Computed values

Within PBE+D3(BJ), Se substituting for Te (site 2 of 6) in BiSb2Te3 [P3m1] (1 in 18) is found to have a unit-cell edge length a of 4.326 Å, a unit cell dimension c of 23.41 Å, an average distance from the dopant site to its 3 nearest neighbors of 2.843 Å and an atomic volume change ΔΩ/Ω0 of -0.787 %.
I substituting for Br in SbSeBr [Pnma] (1 in 8) was studied in GGA-PBEsol, where its unit-cell edge length a equals 8.251 Å, its unit-cell edge length b equals 3.992 Å, its unit cell dimension c equals 10.44 Å, its average distance from the dopant site to its 2 nearest neighbors equals 3.129 Å and its atomic volume change ΔΩ/Ω0 equals 1.184 %.
Within PBE+D3(BJ), monoclinic Bi2Sb2S3Te3 [No. 8] is found to have a unit-cell edge length a of 19.79 Å, a unit-cell edge length b of 4.137 Å, a unit cell dimension c of 7.091 Å, a density ρ of 6.611 g/cm3, a mean NN distance of 2.808 Å and a β (conventional cell) of 99.30 °.
orthorhombic ZnCd3S2Te2 [No. 35] was studied in r²SCAN, where its unit-cell edge length a equals 8.592 Å, its unit-cell edge length b equals 8.715 Å and its unit cell dimension c equals 6.060 Å.
The point defect Ga(Al) in rhombohedral V3Al3N8 [No. 146] (site fraction 1/6) was studied in GGA-PBEsol, where its unit-cell edge length a equals 9.718 Å, its unit cell dimension c equals 5.868 Å, its average distance from the dopant site to its 4 nearest neighbors equals 1.924 Å and its atomic volume change ΔΩ/Ω0 equals 0.619 %.
trigonal ZnHgMgTe3 [No. 156] was studied in GGA-PBEsol, where its unit-cell edge length a equals 4.477 Å, its unit cell dimension c equals 11.03 Å, its density ρ equals 5.836 g/cm3, its mean NN distance equals 2.720 Å and its shortest interatomic distance equals 2.641 Å.
Within GGA-PBEsol, the point defect O(N) in cubic Ti4C3N [No. 221] (site fraction 1/4) is found to have a unit-cell edge length a of 4.271 Å, an average distance from the dopant site to its 6 nearest neighbors of 2.184 Å and an atomic volume change ΔΩ/Ω0 of 0.113 %.
Within PBE+D3(BJ), the point defect In(Mg) in trigonal Al2MgSiO6 [No. 164] (site fraction 1/4) is found to have a unit-cell edge length a of 2.969 Å, a unit cell dimension c of 13.41 Å, an average distance from the dopant site to its 6 nearest neighbors of 2.131 Å and an atomic volume change ΔΩ/Ω0 of 0.742 %.
The point defect Br(Se) (site 1 of 2) in trigonal Mo2SSe2Te [No. 156] (site fraction 1/8) was studied in r²SCAN+D3(BJ), where its unit-cell edge length a equals 3.330 Å, its unit cell dimension c equals 13.10 Å, its average distance from the dopant site to its 3 nearest neighbors equals 2.643 Å and its atomic volume change ΔΩ/Ω0 equals 0.415 %.
Within PBE+D3(BJ), the point defect N(O) (site 2 of 5) in triclinic H2CuSO5 [No. 2] (x_N = 10%) is found to have a unit-cell edge length a of 4.971 Å, a unit-cell edge length b of 5.251 Å, a unit cell dimension c of 7.687 Å, an average distance from the dopant site to its 2 nearest neighbors of 1.555 Å and an atomic volume change ΔΩ/Ω0 of -0.470 %.
Within GGA-PBEsol, trigonal ordered Ge0.875Si0.125 [No. 156] is found to have a unit-cell edge length a of 3.993 Å and a unit cell dimension c of 13.05 Å.
LaGa2 [P6/mmm] was studied in GGA-PBEsol, where its unit-cell edge length a equals 4.296 Å, its unit cell dimension c equals 4.368 Å, its density ρ equals 6.622 g/cm3, its mean NN distance equals 2.755 Å and its shortest interatomic distance equals 2.480 Å. When it is measured, a = 4.32, c = 4.416 Å (AlB2 type).
Within GGA-PBE, the point defect C(N) in hexagonal MoTaN2 [No. 194] (site fraction 1/16) (remark: doubtful: the cells may differ in a second way, such as a distortion that only some of them made, so their differences needn't come from the stated change) is found to have a unit-cell edge length a of 2.915 Å, a unit cell dimension c of 11.48 Å, an average distance from the dopant site to its 6 nearest neighbors of 2.179 Å and an atomic volume change ΔΩ/Ω0 of 0.474 %.
Within GGA-PBE, YInN2 [P4/nmm] is found to have a unit-cell edge length a of 3.443 Å, a unit cell dimension c of 9.420 Å, a density ρ of 6.893 g/cm3, a mean NN distance of 2.308 Å and a shortest interatomic distance of 2.247 Å.
Within GGA-PBE, trigonal ZnCdSSe [No. 156] is found to have a unit-cell edge length a of 4.100 Å and a unit cell dimension c of 13.56 Å.
Within GGA-PBEsol, orthorhombic ordered In0.5Ga0.5N [No. 26] is found to have a unit-cell edge length a of 3.335 Å, a unit-cell edge length b of 5.836 Å, a unit cell dimension c of 5.444 Å, a density ρ of 6.662 g/cm3, a mean NN distance of 1.997 Å and a shortest interatomic distance of 1.942 Å.